| crystal | symmetry | system | theory | remark | result |
|---|---|---|---|---|---|
| BaSc2As2 | I4/mmm | (101) surface, 4.2 Å film | PET-OMat-S (machine-learned potential) | - | surface energy σ 0.67 J/m^2 |
| Ni7W6(10-11) surface | No. 166 | 12.1-Å-thick slab | DFT-PBEsol | - | average DOS within approximately ±0.2 eV of the Fermi level 1.171 states/eV per atom |
| Fe4Co3NiB4 | Amm2 | neutral Co vacancy (next to 4 B, 4 Co, 4 Fe and 3 Ni), 36-atom cell | r²SCAN+rVV10 | - | average DOS within approximately ±0.4 eV of the Fermi level 0.545 states/eV per atom; near-EF spin polarization -52.47 %; total magnetic moment per cell 39.97 μ_B; maximum atom-resolved spin moment 2.596 μ_B |
| Ba2Sr3Pd | Immm | (010) surface, 11.9 Å film | HSE12 | doubtful: it includes the strain energy of another functional's geometry | surface energy σ 0.35 J/m^2 |
| Ga2Te3Se2 | No. 12 | - | r²SCAN+D3(BJ) | - | effective mass of electrons 0.37 m0 |
| AlGaAg2Se4 | No. 82 | neutral Ag_{Al} center, 32-atom host supercell, chemical potentials taken from the elemental phases | DFT-PBEsol | - | formation energy 2.92 eV |
| AlAu6La2 | No. 164 | neutral Au_{i} center, 27-atom host supercell | rMS-RPBEl | - | average DOS within approximately ±0.4 eV of the Fermi level 0.467 states/eV per atom |
| AgCu3Ac4O4SeS3 | No. 8 | - | DFT (r2SCAN) | - | mh* (harmonic average over directions) 0.795 m0; ΔE_mix vs. I4mm Ac4Cu4O4SeS3 and I4mm Ac4Ag4O4SeS3 11.65 meV atom⁻¹ |
| IrSr4O6 | No. 167 | Sn_{Ir} center, 1 in every 4 substituted | DFT (r2SCAN) | - | substitutional energy -2.58 eV |
| CoIn | P6/mmm | (10-10) surface, 10.4 Å film | DFT-PBEsol | doubtful | near-EF spin polarization -53.03 % |
| Cu4PdY5 | No. 123 | neutral V_{Y} center (site 3 of 3), 40-atom host supercell, chemical potentials taken from the elemental phases | hybrid DFT (HSE06) | doubtful: it includes the strain energy of another functional's geometry | formation energy 2.37 eV |
| Cu7Ni3 | No. 12 | - | DFT (LDA) | - | average DOS within approximately ±0.2 eV of the Fermi level 0.604 states/eV per atom |
| gold | - | Ag_{Au} center, with 6.25% silver | DFT-PBEsol | - | average DOS within approximately ±0.4 eV of the Fermi level 0.285 states/eV per atom |
| Cu3TmBa2O6(101) surface | No. 123 | 3.6-Å-thick slab | DFT-PBEsol | - | work function 3.98 eV |
| Au4Pd2Ba | No. 139 | neutral Au_{Ba} center, 28-atom host supercell | OFR2 | doubtful | average DOS within approximately ±0.4 eV of the Fermi level 0.459 states/eV per atom |
| Ga2Cu7Ca3 | No. 12 | neutral V_{Cu} center (7-fold site), 36-atom host supercell, chemical potentials taken from the elemental phases | DFT-PBEsol | - | formation energy 0.90 eV |